Computed values

In3GaAlP5 [R3m], Pb substituting for In (site 3 of 3), 11.1% Pb
functional: GGA-PBEsol
remark: doubtful
cell spin magnetic moment: 0.088 μ_B
highest spin magnetic moment among all atomic sites: 0.010 μ_B

Al2PAs [Cm], (010) surface, 11.9 Å film
functional: PBE0@PBE
EA: 3.85 eV